With HSE06, we obtain for the S_N-v_B complex in zinc-blende BN (charge -1, spin 1/2, about C3v symmetry, nucleus: B with 4 N at 1.51 to 1.60 Å, 3.52 Å from the atom with the most spin, mean of 3 alike) (remark: in a test radical the isotropic part was over 25% off the all-electron value) an isotropic ¹¹B hyperfine coupling constant of 0.00 MHz and a dipolar hyperfine coupling T of ¹¹B (A∥ = a_iso + 2T) of 1.46 MHz.